[r2SCAN ΔSCF on r2SCAN+rVV10 geometries] a-SiO₂ functionalized with OH at 4.1 groups/nm², Si atom (in C2H7O2Si; bonded to 2 O and C, and to O of the surface) of the adsorbed product of the step O-SiMe(OMe)2* + H2O → O-SiMe(OH)(OMe)* + MeOH (earlier: SiMe(OMe)3 binds at O-H and loses OMe as MeOH), at a coverage of 0.69/nm² (remark: its lab check passed, but had no case like this; one small patch, and a learned potential made the glass; the surface is metastable, as it has a lower form; the product may have lower forms): Si 2p3/2 binding energy (referenced to the vacuum level of the adsorbate-free surface, calibrated to one measured line) = 107.83 eV, silicon 2p3/2 core-electron binding energy shift (ΔCEBE) from the same level in the substrate = -1.03 eV, ΔBE_initial(Si 2p3/2) vs. substrate peak = -1.22 eV, relaxation contribution to the Si 2p3/2 chemical shift with respect to the substrate peak = 0.19 eV
[r2SCAN on HSE06 geometries] orthorhombic hafnium oxide (HfO₂) in Pca2₁, defect pair of a lanthanum dopant on a hafnium site and a lanthanum dopant on a hafnium site, charge -1, spin 1/2, about C1 symmetry, nucleus: La with 8 O at 2.21 to 3.02 Å, part of the defect, 4.72 Å from the atom with the most spin (remark: this charge is never the stable one; the defect's images may have set the spin's place; the electron may be partly the host's own; the isotropic part lacks core polarization): isotropic hyperfine constant a_iso of ¹³⁹La = 36.9 MHz, ¹³⁹La dipolar hyperfine term A_dip (A∥ = A_iso + 2A_dip) = 18.4 MHz